First-principles data

According to PBE, Pb$_{3}$HfSn$_{2}$O$_{9}$ (P4/mmm) (under 2.5 GPa pressure) has a lattice constant a of 4.122 Å, a c lattice constant of 12.29 Å, a ρ of 9.397 g/cm^3, a mean NN distance of 2.221 Å, a shortest Sn–X distance (X in the first shell) of 2.037 Å and a distance from tin to the furthest atom in its first coordination sphere of 2.061 Å.
At the PBEsol level, a sheet of Sn3Se5S shows a lattice constant a of 6.541 Å, a mean NN distance of 2.655 Å, a thickness between the outermost atoms of 3.193 Å, a shortest Sn–X distance (X in the first shell) of 2.594 Å and a distance from tin to the furthest atom in its first coordination sphere of 2.713 Å.